r2SCAN molecular dynamics predicts that one impact of a neutral 35 eV Ar atom on Si(100)-(2×1) surface with all dimers doubly occupied by Cl (one per dimer atom) (incident along the normal, aimed at a point 0.1 Å from the highest atom, which is Cl, on a line that passes 0.10 Å from Cl 1.9 Å above the top and 0.67 Å from Si at the top, slab at 0 K, depths below the host's highest atom, negative above it) (remark: one trajectory, not a mean) has a projectile's kinetic energy 66 fs into the simulation of 0.50 eV, a projectile's kinetic energy 105.4 fs into the simulation of 0.49 eV, a projectile's kinetic energy 147.4 fs into the simulation of 0.49 eV, a projectile's kinetic energy 189.4 fs into the simulation of 0.49 eV and a projectile's kinetic energy 228.4 fs into the simulation of 0.49 eV.